First-principles data

At the DD-r2SCAN level, an Ir atom occupying a Ga lattice site in indium gallium zinc oxide (InGaZnO4) (space group P2/m) (with its cations ordered, in its lowest form at each charge) (remark: the supercell may bias an open shell's anisotropy; not checked against measurements) shows a P_min (q = 0), lowest principal value of the elastic dipole tensor Pij (P > 0 for expansion) of 4.8 eV, an intermediate eigenvalue of the elastic dipole tensor in charge state 0 (positive for lattice expansion) of 6.7 eV and a P1 in the 0 charge state (elastic dipole principal values ordered P1 ≥ P2 ≥ P3, positive for dilatation of the crystal) of 10.9 eV.
According to GGA-PBEsol, the band of the Si-I stretch of I bonded to Si (mixed with the skeletal bend at SiH2 bonded to I and O; one mode per cell) at the reacting site after the step O-H* + SiH2I2 → O-SiH2I* + HI on a-SiO2 (4.1 OH/nm²) (1.5 nm² cell) (remark: one small patch, and a learned potential made the glass; the product may have lower forms) has a d_avg of the bonds involved in the stretching mode of 2.464 Å.